Calculated properties

Calculations on Al3P2As (Imm2) with TPSS yield an E_f of -0.59 eV per atom.